We ran HSE12 on Sc2Zr2O7 in C2/m, No. 12 and found that its CBM effective mass is 0.65 m0.
We ran DFT-LDA on YAgSnTe3 in P21/m, No. 11 and found that its CBM effective mass is 0.24 m0.
When Zn2AlNO2 in Cmc21, No. 36 is calculated with WC, the CBM effective mass is 0.24 m0.
When RaSr2Cd6As6 in P-31m is calculated with r2SCAN meta-GGA, the CBM effective mass is 0.06 m0.
When ordered HgAl0.5Ga1.5Se2 in Cm, No. 8 is calculated with DFT (PBEsol) (remark: doubtful), the CBM effective mass is 0.31 m0.
We ran HSE06 hybrid DFT on ordered AgCd0.5Hg1.5AlS4 in C2, No. 5 and found that its CBM effective mass is 0.19 m0.
We ran HSE06+D3 on a 2D sheet of Mg2Al2Se3Te2 in P-3m1, No. 164 (1 layer) and found that its CBM effective mass is 0.24 m0.
We ran DFT (PBEsol) on LiAgScAlSe4 in I-4, No. 82 and found that its CBM effective mass is 0.77 m0.
We ran DFT (PBEsol) on YAlCO in P63mc and found that its CBM effective mass is 0.47 m0.
When Ag2Ga2GeO6 in C2/m is calculated with WC, the CBM effective mass is 0.38 m0.
When CdAl4As4Se in R3m, No. 160 is calculated with N12-SX, the CBM effective mass is 0.34 m0.
We ran DFT (PBEsol) on Sc2Ga3AlN6 in Cmmm and found that its CBM effective mass is 0.26 m0.
We ran DFT (PBEsol) on ordered Cd0.8Zn0.2Se0.1S0.7Te0.2 in C2, No. 5 and found that its CBM effective mass is 0.08 m0.
We ran DFT (PBEsol) on CdZn3Se3Te in R3m and found that its CBM effective mass is 0.08 m0.
When CaLaCuTe3 in P21/m is calculated with TM, the CBM effective mass is 0.46 m0.
We ran PBEsol+D3(BJ) on Rb2HOCl in P21/m, No. 11 and found that its CBM effective mass is 0.43 m0.
When beta-quartz GeO2 is calculated with DFT (PBEsol), the CBM effective mass is 0.39 m0.
We ran rVV10 on Zr3S5Te in P31m, No. 157 and found that its CBM effective mass is 0.64 m0.
When As2Te2S in C2/m is calculated with MGGAC, the CBM effective mass is 0.28 m0.
When CrInSe3 in Cmc21 is calculated with rev-vdW-DF2, the CBM effective mass is 0.80 m0.
We ran r2SCAN+D3(BJ) on SbPS3 in Pmn21, No. 31 and found that its CBM effective mass is 1.06 m0.
We ran AK13 on Li2SOH2 in Pmn21, No. 31 and found that its CBM effective mass is 0.95 m0.
We ran LDA+U on Sr2V2O7 in C2/m and found that its CBM effective mass is 1.92 m0.
When a 2D sheet of RhTeCl in C2/m, No. 12 (1 layer) is calculated with r2SCAN+rVV10, the CBM effective mass is 0.44 m0.